wolframite-type ScTaO4 / NEVPT2 / energy of the ⁴T2 crystal-field band of trivalent chromium: 1.768 eV / ⁴A2→⁴T1(F) transition energy of Cr³⁺: 2.78 eV